Formula & Space group & Case & Method & Remark & ΔE_sub [eV] \\
\hline
InGaSe2 & P63mc & Ge substituting for Ga, under -1.5% of biaxial strain in the (0001) plane, 1 in 8 & PBE+D3(BJ) & doubtful & 1.42 \\
IrSSb & Pmn2_1 & B_S, 1 of 8 replaced & DFT-LDA & - & 3.43 \\
ordered Mg0.25Cd0.75Te & R3m & Ga_Cd (site 2 of 3), 1 of 12 replaced & DFT (r2SCAN) & doubtful: it includes the strain energy of another functional's geometry & 1.21 \\
Li2ZnSnSe4 & I-4 & Cd substituting for Zn, 1 in 4 & DFT-LDA & doubtful: it includes the strain energy of another functional's geometry & 0.09 \\
fluorite-type niobium dihydride & Fm-3m & F_H, 1 of 16 replaced & DFT (PBE) & - & -1.31 \\
CaFe4Ta & F-43m & Ti_Ta, 1 of 4 replaced & PET-OMat-S (machine-learned potential) & - & -0.40 \\
ordered BaZr0.5Ti0.5O3 & Fm-3m & Rb_Ba, 1 of 8 replaced & PET-MAD-S 1.6 (machine-learned potential) & - & 3.80 \\
MoNTi & C2/c & O_N, 1 of 10 replaced & DFT (r2SCAN) & doubtful: it includes the strain energy of another functional's geometry & -1.54 \\